At the r2SCAN+rVV10 level, the etch step (*NH)(*O)2SiF + HF(g) + HF(g) → (*NH)(*O)SiF2 + *OH + HF(g) (HF breaking the Si-O back bond, with a second HF as the proton's relay; NH in place of one of the site's O neighbours) on α-cristobalite SiO₂(101) slab terminated by 4.9 single Si–OH groups per nm² of surface (in-plane cell area of 1.63 nm²) shows a highest occupied energy level of the slab relative to vacuum after the reaction step and removal of any gaseous product of -8.13 eV, a slab LUMO energy vs. vacuum after reaction, with any gas-phase product removed of -1.66 eV and a change in supercell dipole along the outward surface normal, from the pre-reaction surface to the post-reaction surface free of gaseous products of -0.19 e Å.
At the rev-vdW-DF2 level, MoOCl₄* dissociation to MoOCl₃* + Cl* on CH₃/Mo(110) with 7.1 CH₃ species/nm² (A = 1.12 nm²) (remark: this method missed its lab check on clean surfaces' barriers; the layer rearranges into a higher form than its reference, and a lower one may exist; the barrier may be too high, as the path starts above the reactants' lowest state) shows a transition-state energy relative to the adsorbed reactant of 0.80 eV.
According to PW6B95-D3(BJ)//ωB97X-D3(BJ), MoF₆ + Si₂H₆ → MoHF₅ + SiH₃SiH₂F (gas-phase ligand exchange) (remark: not checked against measurements) has a reaction enthalpy ΔHr (298 K) of -2.1 kJ/mol.
At the ωB97M(2)//ωB97M-V level, the gas-phase reaction Ca(OiPr)2 → CaH(OiPr) + Me2CO (remark: not checked against measurements; the saddle lies below the separated products) shows a one-step enthalpic barrier at 298 K of 125.6 kJ/mol.
According to ωB97M-V//r2SCAN+rVV10, the reaction O-H* + Hf(OtBu)4 → O-Hf(OtBu)3* + tBuOH (Hf(OtBu)4 = tetrakis(tert-butoxo)hafnium) at a full inhibitor layer of butanethiol (bound by BuSH + OH* → C4H9S* + H2O; 3.3 per nm²) on a-HfO₂ slab with 6.7 surface OH per nm² (supercell area of 1.19 nm²) (remark: not checked against measurements; a surface atom is drawn up, over an unknown barrier; one patch of a glass that a learned potential made) has a reaction energy from the separated reactants to the adsorbed products of -0.24 eV and an energy of the separated products relative to the separated reactants of 0.33 eV.
At the hybrid DFT (HSE06) level, an O vacancy with added NH near the interface of amorphous SiO2 on amorphous InGaZnO4 (model 2) (0.5 Å into the amorphous InGaZnO4 from interface 1) (remark: one site in one model; the passivant doesn't stay bonded at the defect) shows a total spin magnetisation in charge state +3 of 1 μ_B and a highest Hirshfeld atomic spin density, on N, q = +3 of 0.64 μ_B.
At the harmonic transition-state theory on r2SCAN+rVV10//rev-vdW-DF2 level, on Cu(111), the step SiH₂OC(CH₃)(CHC(CH₃)(O))(a) → acac(a) + SiH₂(a) (acac: acetylacetonate) (remark: the same calculation in rev-vdW-DF2 missed its lab check on barriers) shows a log10 of the forward rate constant in s⁻¹ at 200 °C of 5.5, a log10 of the forward rate constant in s⁻¹ at 300 °C of 6.7, a log10 of the forward rate constant in s⁻¹ at 400 °C of 7.5 and a log10 of the backward rate constant in site⁻¹ s⁻¹ at 300 °C and unit coverages of 10.2.
At the HISS level, a Si dangling bond with back-bonds to two Si and one O near the interface between SiO₂ and Si₀.₇₅Ge₀.₂₅(001) pseudomorphic to Si (0.7 Å into the Si0.75Ge0.25 from interface 2, total charge -1, reaction: Si-H + H in a bond of the channel → bare Si + H2) (remark: one path at one site in one model; the bonds that change differ from those named; the same calculation in HSE06 missed its lab check) shows a forward reaction barrier of 1.22 eV.
At the transition-state theory on r2SCAN-D4//PBE0-D3(BJ) level, the gas-phase reaction Hf(nPr)(OMe)3 → HfH(OMe)3 + propene (remark: not checked against measurements) shows a common logarithm of the unimolecular rate coefficient in the high-pressure limit (s⁻¹), 200 °C of -1.7, a common logarithm of the unimolecular rate coefficient in the high-pressure limit (s⁻¹), 300 °C of 0.9 and a common logarithm of the unimolecular rate coefficient in the high-pressure limit (s⁻¹), 400 °C of 2.8.
At the r2SCAN+rVV10//rev-vdW-DF2 level, the reaction cyclo[CCCHCHCH]* → CCHCHCHC* on Al-terminated γ-TiAl(110) (remark: not checked against measurements; the slab's lower magnetic state isn't used) shows a ΔE of reaction with adsorbates at infinite separation of -0.58 eV.
At the rev-vdW-DF2 level, the reaction Co(CH3CH(CH3)NCHCNCH(CH3)CH3)* → Co* + CH3CH(CH3)NCHCNCH(CH3)CH3* on Co/Si-terminated CoSi(100) (remark: this method puts whole depositions too far uphill) shows a ΔE of reaction with adsorbates at infinite separation of 0.60 eV.
At the DFT (r2SCAN) level, LaNi2Sn2 (P4/nmm) (r2SCAN structure) shows a ρλ along the a axis at constant λ of 11.7 ×10⁻¹⁶ Ω m², a ρλ along the c axis at constant λ of 17.9 ×10⁻¹⁶ Ω m² and a product of bulk resistivity and electron mean free path ρ0λ (constant λ, conductivity averaged over directions) of 13.2 ×10⁻¹⁶ Ω m².
At the B2GP-PLYP-D3(BJ)//ωB97X-D3(BJ) level, the reaction MoFCl₅(g) + e⁻ → MoCl₅⁺(g) + F⁻(g) + e⁻ (remark: not checked against measurements) shows a thermochemical threshold Eth(0 K) of 8.52 eV.
According to HSE06 on r2SCAN geometries, an O atom (bonded to 1 In, 1 Ga and 1 Zn; to 2 In, 1 Ga and 1 Zn without the defect; 3.74 Å from the defect) at interstitial H (charge -1; as H on metal; nearest metals In at 1.9 Å, In at 2.1 Å, Ga at 3.1 Å, Ga at 3.1 Å and Zn at 3.4 Å) in low-density a-InGaZnO₄ (ρ = 5.24 g/cm³) (remark: such values missed their lab check; a learned potential made the glass; usually not the lowest form at this charge) has an electric quadrupole coupling constant C_Q of the O-17 nucleus of -2.85 MHz.
At the r2SCAN+rVV10 level, a substrate-free ZrO₂ film with a thickness of 6 cation layers, cut parallel to the (111) plane of the polar Pca21 crystal (1 by 2 cell, polar axis c, positive face takes up 2 OH⁻ and negative face an equal number of H⁺ per 92 Å² cell) (remark: not checked against measurements) shows a cation layer 1–2 spacing (numbering from the +P face) of 2.956 Å, a cation layer 2–3 spacing (numbering from the +P face) of 2.961 Å, a cation layer 3–4 spacing (numbering from the +P face) of 2.964 Å, a cation layer 4–5 spacing (numbering from the +P face) of 2.971 Å and a cation layer 5–6 spacing (numbering from the +P face) of 2.954 Å.
At the r2SCAN+rVV10 level, an M-phase (P21/c) Hf₀.₅Zr₀.₅O₂ (1̄01) film with 8 layers of metal ions and vacuum on both sides (alternating Hf and Zr planes, in-plane lattice parameters relaxed, as-cut areas used, clean surfaces) (remark: this method missed its lab check) shows an interlayer relaxation between cation layers 1 and 2 relative to the bulk (numbered from the surface, averaged over both faces) of -13.4 %, an interlayer relaxation between cation layers 2 and 3 relative to the bulk (numbered from the surface, averaged over both faces) of -5.3 %, an interlayer relaxation between cation layers 3 and 4 relative to the bulk (numbered from the surface, averaged over both faces) of 1.1 % and an interlayer relaxation between cation layers 4 and 5 relative to the bulk (numbered from the surface, averaged over both faces) of -4.0 %.
At the B3LYP-D4/C-PCM level, the breaking of the Si-O bond in a cluster model of SiO₂, Si(OSiH₃)₃-OH, on reaction with HCl in the aqueous phase (with 3 extra waters treated explicitly, 1 mol L⁻¹ preassembled etchant, direct pathway involving no adduct) (remark: this method missed its lab check) shows a ΔG at 25 °C from the lower to the upper of the two points defining the ωB97M-V barrier of 86.6 kJ/mol.
At the DFT (PBEsol) level, Ga-doped wurtzite Al₀.₆₇Sc₀.₃₃N with Ga on 8.33% of cation sites (zero stress, one Al₂₈Sc₁₆Ga₄N₄₈ special quasirandom structure (SQS), single-domain) (remark: the same calculation in r2SCAN+rVV10 missed its lab check) shows a d33 of 27.0 pm/V, a d31 of -9.7 pm/V, a d15 of -2.7 pm/V and a piezoelectric strain coefficient d33,f of a laterally clamped film, along c of 13.62 pm/V.
At the hybrid DFT (HSE06) level, isolated F adatom on an unsupported 1T-PtSe₂ monolayer (remark: such values missed their lab check) shows an E(+/0) - E_VBM of 0.61 eV, an E_CBM - E(+/0) of 1.37 eV, an absolute (+1/0) transition level (vacuum level = 0) of -5.52 eV, an E(0/-) - E_VBM of 1.31 eV, an E_CBM - E(0/-) of 0.67 eV and an absolute (0/-1) transition level (vacuum level = 0) of -4.83 eV.
At the rev-vdW-DF2 level, Me-amd adsorbed on Ru(0001) precovered with 9.8 O per nm² (1.02 nm² cell, Me-amd: N,N'-dimethylacetamidinate) (remark: this method missed its lab check on clean surfaces) shows a ΔE_form with CH₄, NH₃ and H₂ gases as the energy reference of 2.95 eV and a shift in adsorption energy vs. the clean surface (positive if weaker) of 0.42 eV.
According to HSE06 on r2SCAN geometries, an O atom (neighbours Ga at 1.86 Å (which has 3 O), Ga at 1.88 Å (4 O), Ga at 1.89 Å (4 O); 5.42 Å from the defect) at an O vacancy holding one H (charge 0; as H on metal; the missing O was bonded to 2 Ga and 1 Zn; nearest metals Ga at 1.9 Å, Ga at 2.0 Å, Zn at 2.1 Å, Ga at 2.6 Å and Zn at 3.1 Å) in amorphous Ga-Zn-O with Ga:Zn = 2:1 (remark: a learned potential made the glass; this form is never the stable one in HSE06) has a Ns↑ − Ns↓ in the atom's PAW sphere of 0.007 electrons and a p component of the local spin magnetization in the PAW sphere of 0.041 electrons.
At the RPBE on rescaled r2SCAN geometries level, the P–vacancy complex in Rh (Fm3̄m) (P coordination: 12 Rh, incl. E_f(vacancy), P source: PH₃, H₂ released) (remark: not checked against measurements) shows a dissolution energy neglecting zero-point vibrations of -0.06 eV.
According to r2SCAN+rVV10, the reaction Mo(CO)6 → Mo(CO)5* + CO at a full inhibitor layer of methanethiol (bound by MeSH + OH* → CH3S* + H2O; 4.5 per nm²), less one molecule per cell, on a-Al₂O₃ slab with 7.2 surface OH per nm² (supercell area of 1.11 nm²) (remark: not checked against measurements; one patch of a glass that a learned potential made; the slab has a lower form) has an energy of the separated products relative to the separated reactants of 0.75 eV.
According to DFT (PBEsol), the Σ37 (743)[-111] symmetric tilt grain boundary in CsCl-type RhAl (remark: not checked against measurements; the work of separation may be too high; may not be converged; may depend on the cell's size) has a work of separation of 3.54 J m⁻².
At the DFT (r2SCAN) level, an unsupported nanowire of diameter 0.58 nm with its axis along [100], made of RuAl (Pm3̄m) (6 atoms per unit cell, composition Al₃Ru₃, T = 300 K, transport along the wire axis) (remark: not checked against measurements; magnetic here, unlike the bulk, perhaps spuriously) shows a ballistic conductance of 4.82 G₀, a ballistic conductance normalised to cross-sectional area of 1.40 ×10¹⁵ S/m², a ballistic conductance per unit area relative to bulk of 1.10, a σ/σ_bulk in the constant relaxation time approximation with τ = τ_bulk of 0.967 and a majority-spin fraction of the ballistic conductance of 41 %.
At the harmonic transition-state theory on optB88-vdW//rev-vdW-DF2 level, SiBr₃CH₃* → SiBr₃* + CH₃* on W(110) (remark: the same calculation in rev-vdW-DF2 missed its lab check on barriers; the path may rise further; only an estimate, as no saddle converged; further bonds break past the saddle) shows a log10 of the forward rate constant in s⁻¹ at 200 °C of 11.4, a log10 of the forward rate constant in s⁻¹ at 300 °C of 11.6, a log10 of the forward rate constant in s⁻¹ at 400 °C of 11.8, a log10 of the backward rate constant in site⁻¹ s⁻¹ at 300 °C and unit coverages of -2.2 and a log10 of the reaction probability per gas-surface collision at 300 °C of 0.0.
At the scalar-relativistic ωB97M-V level, the magnesium–tantalum neutral-atom pair in isolation (lowest electronic state found, classical scattering, repulsive part of the potential, vs. center-of-mass energy) (remark: not checked against measurements) shows a σm at 100 eV of 3.84 Å², a σm at 300 eV of 2.23 Å², a σm at 1000 eV of 1.14 Å² and a σm at 3000 eV of 0.573 Å².
According to ωB97M-V//ωB97X-D3(BJ), the dimer-to-monomer reaction (GaH₃)2 → GaH₃ + GaH₃ in the vapor phase (remark: not checked against measurements) has a bond strength (BDE, 0 K) of 0.97 eV.
At the RPBE level, Al at the coincidence interface of Mo(110) with TiN(001) (one solute atom per 0.84 nm², matched at 12:10 surface cells, rotated by 26.2°, TiN strained by -1.9% and -4.1%) (remark: not checked against measurements; an idealized interface, with no sites tried inside the TiN) shows a min E_seg vs. substitutional solute in bulk Mo (E_seg < 0: segregation favored) of -0.01 eV.
According to ωB97M-V/C-PCM//B3LYP-D4, the aqueous cleavage of the Si-Si bond of SiH2(OH)-SiH3 (a cluster model of silicon) by F⁻ (3 further explicit waters, etchant at 1 mol/L, associative path) (remark: this method missed its lab check) has a Gibbs free energy of the reactant complex relative to the separated reactants at 25 °C of 20.7 kJ/mol, a Gibbs free energy change at 25 °C from the separated reactants to transition state 1 (Si-F bond-forming step) of 41.5 kJ/mol, a ΔG(INT1, adduct) at 25 °C relative to separated reactants of 24.7 kJ/mol, a free energy of the second transition state (Si–Si bond breaking) with respect to the isolated reactants at 25 °C of 39.7 kJ/mol, a free energy of intermediate 2, with the bond cleaved and a new group on the centre, relative to the isolated reactants at 25 °C of 35.6 kJ/mol and a G(product complex) − G(separated reactants) at 25 °C of -75.5 kJ/mol.
According to RPBE-D3//r2SCAN+rVV10, MgCp2 adsorbed on Ge(100)-(2×1), with one Cl on each dimer atom (coverage 0.78 per nm², reacted: MgC10H10Cl (with Cl from the surface, on Cl and Ge), 4 Mg-C bonds opened) (remark: not checked against measurements; other products may be lower) has an adsorption energy with surface reaction, referenced to the gas-phase molecule (exothermic negative) of -0.75 eV.
At the B3LYP-D4/C-PCM level, the fifth intermediate in the aqueous cleavage of the Si-O bond of Si(NH2)3-OSiH3 (a cluster model of silicon oxynitride) by HF with H3O⁺ (3 further explicit waters, etchant at 1 mol/L, its parts already together, associative path; at this point: adduct) shows a Si(central)–O(leaving) bond length of 1.920 Å, a silicon–fluorine distance in the new bond of 1.717 Å and an angle subtended at the central atom by the added group and the leaving group of 83 degrees.